Simulation summary

Formula  Symmetry  Theory  Result  experiment
LiCrF3  Cmmm, no. 65  r2SCAN  mass density 4.08 g/cm^3; E_hull (compound itself excluded from the hull) 553 meV atom⁻¹; cohesive energy 3.93 eV/atom  -
Ti2O  P-3m1, no. 164  r2SCAN  mass density 5.11 g/cm^3; E_hull (compound itself excluded from the hull) 14 meV atom⁻¹; cohesive energy 6.04 eV/atom; Fermi-level density of states 0.33 per eV per atom  Ti2O (hexagonal, P-3m1): density 5 g/cm³ (X-ray density)
spinel CdIn2Se4  Fd-3m, no. 227  r²SCAN+rVV10  bulk modulus B 63 GPa  -
BaGa2GeSe6  P1, no. 1  PBEsol  mean atomic volume 26.1 Å³/atom  -